We ran PBEsol on WMo (Cmmm) (+2.4% biaxial strain in the (100) plane, other dimensions held) and found that its nearest-neighbor distance averaged over all atoms is 2.766 Å, its shortest bond length from Mo to its first coordination sphere is 2.766 Å and its d_max from Mo to its first coordination shell is 2.767 Å.

When PdRuSi (P-62m) (lattice fixed to that of PdNiSi) is calculated with PBEsol, the nearest-neighbor distance averaged over all atoms is 2.345 Å and the mean distance between the ruthenium site and the 4 closest atoms is 2.314 Å.

When diniobium carbide (P-3m1) (+1.5% uniaxial deformation along [11-20], cell otherwise fixed) is calculated with PBE, the nearest-neighbor distance averaged over all atoms is 2.191 Å, the shortest bond length from C to its first coordination sphere is 2.191 Å and the d_max from C to its first coordination shell is 2.209 Å.

When BiSbTe2 (P3m1) (+2.4% biaxial strain in the (0001) plane, other dimensions held) is calculated with PBE+D3(BJ), the nearest-neighbor distance averaged over all atoms is 3.092 Å, the shortest bond length from Te to its first coordination sphere is 3.045 Å and the d_max from Te to its first coordination shell is 3.480 Å.

We ran PBEsol on In₄GaP₄As (Cm) (+2% (001) biaxial strain, out-of-plane dimension fixed) and found that its nearest-neighbor distance averaged over all atoms is 2.513 Å, its shortest bond length from As to its first coordination sphere is 2.624 Å and its d_max from As to its first coordination shell is 2.657 Å.

When HfSnS₄ (P-3m1) (lattice fixed to that of HfSnSe₄) is calculated with PBE+D3(BJ), the nearest-neighbor distance averaged over all atoms is 2.598 Å and the mean distance between the sulfur site and the 3 closest atoms is 2.598 Å.

When HfGa (P-6m2) (lattice fixed to that of HfZr) is calculated with PBEsol, the nearest-neighbor distance averaged over all atoms is 3.121 Å and the mean distance between the gallium site and the 12 closest atoms is 3.146 Å.

When rutile ruthenium dioxide (+1% uniaxial deformation along [001], cell otherwise fixed) is calculated with PBEsol, the nearest-neighbor distance averaged over all atoms is 1.938 Å, the shortest bond length from O to its first coordination sphere is 1.938 Å and the d_max from O to its first coordination shell is 1.982 Å.

When B2NAs (P-4m2) (on the lattice of B2NP) is calculated with PBE, the nearest-neighbor distance averaged over all atoms is 1.727 Å and the mean distance between the arsenic site and the 4 closest atoms is 1.937 Å.

We ran r²SCAN+rVV10 on Ta₂Mo₂SeTe₇ (Pm) (+2.25% (001) biaxial strain, out-of-plane dimension fixed) and found that its nearest-neighbor distance averaged over all atoms is 2.735 Å, its shortest bond length from Te to its first coordination sphere is 2.697 Å and its d_max from Te to its first coordination shell is 2.912 Å.

We ran PBE on rhombohedral double perovskite Ba₂BiTaO₆ (+2% (0001) biaxial strain, out-of-plane dimension fixed) and found that its nearest-neighbor distance averaged over all atoms is 2.224 Å, its shortest bond length from O to its first coordination sphere is 2.031 Å and its d_max from O to its first coordination shell is 2.031 Å.

When ordered Cd₀.₅Zn₀.₅Te (R3m) (strained +2.25% in shear between [1-100] and [11-20]) is calculated with PBEsol, the nearest-neighbor distance averaged over all atoms is 2.673 Å, the shortest bond length from Zn to its first coordination sphere is 2.626 Å and the d_max from Zn to its first coordination shell is 2.691 Å.

We ran rVV10 on cubic palladium diselenide (+4.5% (001) biaxial strain, out-of-plane dimension fixed) and found that its nearest-neighbor distance averaged over all atoms is 2.532 Å, its shortest bond length from Se to its first coordination sphere is 2.468 Å and its d_max from Se to its first coordination shell is 2.787 Å.

When TiN (Fm-3m) (on the lattice of InN) is calculated with LDA, the nearest-neighbor distance averaged over all atoms is 2.306 Å and the mean distance between the titanium site and the 6 closest atoms is 2.306 Å.

When MoNbRu₂ (I4/mmm) (strained +5.4% in shear between [001] and [110]) is calculated with PBE, the nearest-neighbor distance averaged over all atoms is 2.706 Å, the shortest bond length from Mo to its first coordination sphere is 2.705 Å and the d_max from Mo to its first coordination shell is 2.861 Å.

When PdSe₂O₅ (C2/c) (strained +2.25% in shear between [001] and [010]) is calculated with rev-vdW-DF2, the nearest-neighbor distance averaged over all atoms is 1.773 Å, the shortest bond length from Se to its first coordination sphere is 1.715 Å and the d_max from Se to its first coordination shell is 1.825 Å.